DFT results

Calculations on CdZnSe$_{2}$ [Cm] with r2SCAN and r2SCAN+rVV10 yield an electronic contribution to the dielectric constant of 6.50, an ionic contribution to the dielectric constant of 3.24, a refraction index of 2.55, a Δn of 0.018, a below-gap reflectance of 0.191 and an electronic polarizability volume of 15.6 Å³ per formula unit.

Calculations on RbFeCl₄ (rubidium tetrachloroferrate(III)) [Pnma] with r2SCAN+U+rVV10 and HSE06 (remark: has imaginary modes) yield an electronic contribution to the dielectric constant of 2.74, a refraction index of 1.66, a Δn of 0.009, a below-gap reflectance of 0.061, an electronic polarizability volume of 15.7 Å³ per formula unit and a highest polar LO phonon frequency of 418 cm⁻¹.

With r2SCAN and r2SCAN+rVV10, we obtain for GaGeTe [R$\bar{3}$m] an electronic contribution to the dielectric constant of 10.4, an ionic contribution to the dielectric constant of 1.40, a refraction index of 3.23, a Δn of 0.446, a below-gap reflectance of 0.278 and an electronic polarizability volume of 15.0 Å³ per formula unit.

With DFT-r2SCAN, we obtain for BaZn$_{2}$Si$_{2}$O$_{7}$ [Cmcm] an electronic contribution to the dielectric constant of 2.88, an ionic contribution to the dielectric constant of 6.05, a refraction index of 1.70, a Δn of 0.047, a below-gap reflectance of 0.067 and an electronic polarizability volume of 15.5 Å³ per formula unit.